## amorphous oxide of In and Zn in the atomic ratio 2:1, In atom (bonded to 5 O; 3.06 Å from the defect) at interstitial H (charge -1; as a hydroxyl; nearest metals Zn at 2.4 Å, Zn at 2.5 Å, In at 2.7 Å, In at 2.8 Å and In at 3.0 Å)
DFT (r2SCAN) results
remark: such values missed their lab check, which had only other elements; a learned potential made the glass; metals trap two of the electrons, and in HSE06 such forms are almost never as stable as charge +1; includes a lasting rearrangement of the glass
QCC C_Q for In-115: 281 MHz
electric-field-gradient (EFG) asymmetry η: 0.72

## Cu (space group Fm-3m), substitutional Mn-Ti pair (both on Cu sites), 108-atom host supercell
RPBE on rescaled r2SCAN geometries results
remark: the same calculation in r2SCAN missed its lab check on indium's pairs in Cu and Ag
maximum binding energy among the configurations examined (attraction positive): 0.044 eV

## amorphous In-Ga oxide (In:Ga = 2:1), In atom (bonded to 6 O at 2.00 to 2.56 Å), defect-free, quenched sample 8
HSE06 on r2SCAN geometries results
remark: such values missed their lab check, which had only other elements; a learned potential made the glass
QCC C_Q for In-115: -295 MHz

## In-Ga-Zn oxide (amorphous, 2:3:1 metal atomic ratio), O atom (bonded to 1 In and 2 Ga; 2.60 Å from the defect) at an O vacancy with one H 2.1 Å away (charge -1; as H on metal; the missing O was bonded to 1 In and 2 Ga; the metals nearest to the vacant site are Ga at 1.6 Å, Ga at 1.6 Å, In at 2.3 Å, Ga at 3.5 Å and Ga at 3.8 Å)
HSE06 on r2SCAN geometries results
remark: such values missed their lab check; a learned potential made the glass; metals trap two of the electrons, and in HSE06 such forms are almost never as stable as charge +1
¹⁷O quadrupole coupling constant (C_Q): 4.69 MHz